First-principles data

Compound & Symmetry & Theory & Result \\
\hline
F4 Pd1 Sr1 & I4/mcm & r2SCAN & B$_{0}$ 73 GPa \\
Ba1 Co1 Ga2 Zn1 & P4/mmm & r2SCAN & V/N 21 Å³/atom \\
In3 Na3 S8 Sn1 & R-3m & r2SCAN & m$_{e}$* 0.51 m0 \\
Al2 Ge8 Y11 & I4/mmm & r2SCAN & formation energy from the elements -0.9 eV/atom \\
Fe1 Nb2 W1 & P4/mmm & r2SCAN & elastic tensor component C$_{11}$ 319 GPa; elastic tensor component C$_{12}$ 141 GPa; elastic tensor component C$_{13}$ 133 GPa; elastic tensor component C$_{33}$ 323 GPa; elastic tensor component C$_{44}$ 52.2 GPa; elastic tensor component C$_{66}$ 42.0 GPa \\
C2 Na1 O6 Ru1 & R-3 & r2SCAN & NN C–O separation 1.29 Å; NN Ru–O separation 2.06 Å; NN Na–O separation 2.35 Å \\
ZrNb2Ru & Immm & r2SCAN & width of the hyperbolic frequency range 0.00 eV; mean interband ε″ (800–2500 nm) 34 \\
Fe1 Ga2 Mn1 Pt2 Ti2 & P-4m2 & r2SCAN & Ti-3d N(E$_{F}$) per eV per Ti atom 0.91; Mn-3d N(E$_{F}$) per eV per Mn atom 1.25; Fe-3d N(E$_{F}$) per eV per Fe atom 0.43; Pt-5d N(E$_{F}$) per eV per Pt atom 0.28; Ga-4s N(E$_{F}$) per eV per Ga atom 0.032; Ga-4p N(E$_{F}$) per eV per Ga atom 0.14 \\